DFT results

CSi3 (R3m, #160), (11-20) facet, 6.6 Å film by LDA (remark: doubtful: it includes the strain energy of another functional's geometry) => surface energy 1.24 J/m²
TaNb3Ru4 (Cmmm, #65) by PET-MAD-S 1.6 (machine-learned potential) => bulk modulus 205 GPa
Ga3PAs2 (Imm2, #44) by PBEsol => calculated smallest direct gap 0.836 eV
HfOs2 Laves phase, Zr_Hf, 1 in 12 by PBE => substitution energy -0.02 eV